Calculated properties

Formula & System & Theory & Remark & O 1s BE shift (initial state only) vs. mean O BE of the defect-free film [eV] & ΔEB(O 1s, initial state) with respect to the same site in the defect-free cell [eV] \\
\hline
amorphous InGaZnO4 & O atom (bonded to 1 In, 1 Ga and 2 Zn; 2.89 Å from the defect) at interstitial H (charge +1; as a hydroxyl; nearest metals Zn at 2.2 Å, In at 2.6 Å, Ga at 2.7 Å, In at 2.8 Å and Ga at 2.9 Å) & r²SCAN & not checked against measurements; a learned potential made the glass; without the cell's charged background, about 0.2 eV higher per unit of positive charge; with the core hole its sign may differ & -0.21 & -0.38 \\